## pyrite-type N₂Pt, (1 0 0)-oriented surface, N termination above Pt, from the bulk band edges
r2SCAN results
EA: 4.0 eV

## CaO₄Sn₂ (space group Imma), (1 1 0)-oriented surface, half a plane of Sn termination above O, from the bulk band edges
r2SCAN results
EA: 2.5 eV

## In7S10 (space group R32), (11-20) surface, ending in 2 S over 2 In, from the bulk band edges
r2SCAN+rVV10 results
EA: 4.8 eV

## AlF₆Ga (space group R-3), (10-14)-oriented surface, 2 F termination above GaAlF₂, from the bulk band edges
r2SCAN results
EA: 5.3 eV

## Al₆Ba₂O₁₁ (space group Pnnm), (0 0 1)-oriented surface, 2 O (out of AlO₄) termination above 2 Al, from the bulk band edges
r2SCAN results
EA: 1.5 eV

## KSb4F13 (space group I-4), (100) surface, ending in F over F, Sb and F, from the bulk band edges
r2SCAN results
EA: 2.8 eV

## Ag₂AsO₆V (space group P-1), (0 0 1)-oriented surface, half a plane of O termination above Ag, from the bulk band edges
HSE06 results
EA: 4.7 eV

## Al2Ge2O7 (space group C2/c), (110) surface, ending in half a plane of Ge2O2 over O, from the bulk band edges
HSE06 results
EA: 3.1 eV

## alpha-HgI₂ (space group P4₂/nmc), (0 0 1)-oriented surface, I termination above Hg, from the bulk band edges
HSE06 results
EA: 4.5 eV

## orthorhombic CaN₂Si, (0 0 1)-oriented surface, N termination above CaSi, N, N, CaSi, N, N and CaSi, from the bulk band edges
r2SCAN results
EA: 0.6 eV

## Na3SbO4 (space group P2/c), (010) surface, ending in Na over Na and 2 O, from the bulk band edges
HSE06 results
EA: 1.6 eV

## Ag3TaTe4 (space group P-43m), (110) surface, ending in half a plane of Ag2Te2 over AgTaTe2, from the bulk band edges
HSE06 results
EA: 2.9 eV

## AgGaO₄Zn₂ (space group I-42m), (0 0 1)-oriented surface, half a plane of Zn termination above 2 O, from the bulk band edges
HSE06 results
EA: 4.5 eV

## MgCN2 (space group P63/mmc), (10-11) surface, ending in half a plane of Mg over N, from the bulk band edges
HSE06 results
EA: 0.2 eV

## MgGa4O7 (space group C2/c), (40-1) surface, ending in MgGa4O7 over MgGa4O7, from the bulk band edges
HSE06 results
EA: 4.1 eV

## Bi₂ClInS₄ (space group C2/m), (2 0 -3)-oriented surface, S termination above half a plane of Cl, S and Bi, from the bulk band edges
HSE06 results
EA: 5.0 eV

## BaHf₂O₆Sr (space group I-42m), (1 1 0)-oriented surface, BaSrO₂ termination above O, from the bulk band edges
HSE06 results
EA: -0.7 eV

## InS₃Sb (space group Pnma), (0 0 1)-oriented surface, S termination above Sb, from the bulk band edges
r2SCAN+rVV10 results
EA: 4.6 eV

## CuF₆Ir (space group P-1), (1 1 1)-oriented surface, half a plane of F termination above 2 F and CuIr, from the bulk band edges
HSE06 results
EA: 6.5 eV

## SrSn2Se3 (space group Immm), (001) surface, ending in half a plane of SrSe over SnSe, from the bulk band edges
r2SCAN+rVV10 results
EA: 2.2 eV

## BiScWO6 (space group P-31c), (10-10) surface, ending in Sc (out of ScW) over 2 O, 2 O, W (out of ScW) and 2 O, from the bulk band edges
HSE06 results
EA: 2.5 eV

## phenacite-type GeO₄Zn₂, (11-20)-oriented surface, O termination above 2 O, from the bulk band edges
r2SCAN results
EA: 5.4 eV

## NaS₇SiSm₃ (space group P6₃), (11-20)-oriented surface, half a plane of Na₂Si₂S₂ termination above 2 S, from the bulk band edges
r2SCAN results
remark: 4f levels left out
EA: 3.5 eV

## Ba2LaTaO6 (space group P21/c), (001) surface, ending in O over 2 Ba, from the bulk band edges
HSE06 results
EA: -0.4 eV